{"formula": "non-crystalline Ga-Zn oxide of metal composition Ga:Zn = 5:1", "case": "Ga atom (neighbours O at 1.81, 1.87 and 1.93 Å; nearest metal Ga at 2.97 Å; 1.5 Å from the defect) with the most spin in its sphere at an O vacancy (charge +1; the missing O was bonded to 3 Ga; nearest metals Ga at 1.5 Å, Ga at 1.7 Å, Ga at 3.0 Å, Ga at 3.2 Å and Ga at 3.6 Å)", "xc": "DFT-r2SCAN", "remark": "not checked against measurements; a learned potential made the glass; this method's Ga and In couplings were 30 to 70% too small in two measured radicals; the isotropic part lacks core polarization; this form is never the stable one in HSE06", "isotropic average Tr(A)/3 of the ⁶⁹Ga hyperfine tensor [MHz]": 1052, "smallest-magnitude ⁶⁹Ga A-tensor principal value [MHz]": 995, "intermediate-magnitude principal component of the gallium-69 hyperfine interaction [MHz]": 1003, "largest-magnitude principal value of the ⁶⁹Ga hyperfine tensor [MHz]": 1158}
{"formula": "non-crystalline Ga-Zn oxide of metal composition Ga:Zn = 1:1", "case": "Ga atom (neighbours O at 1.82, 1.82, 1.86 and 1.91 Å; nearest metal Ga at 2.99 Å; 4.97 Å from the defect) at an O vacancy holding one H (charge 0; as H on metal; the missing O was bonded to 1 Ga and 2 Zn; nearest metals Zn at 1.6 Å, Ga at 1.9 Å, Zn at 1.9 Å, Ga at 3.3 Å and Ga at 3.4 Å)", "xc": "LAK on r²SCAN geometries", "remark": "not checked against measurements; a learned potential made the glass; the isotropic part lacks core polarization; this form is never the stable one in HSE06", "isotropic average Tr(A)/3 of the ⁶⁹Ga hyperfine tensor [MHz]": 103, "smallest-magnitude ⁶⁹Ga A-tensor principal value [MHz]": 97.0, "intermediate-magnitude principal component of the gallium-69 hyperfine interaction [MHz]": 98.0, "largest-magnitude principal value of the ⁶⁹Ga hyperfine tensor [MHz]": 113}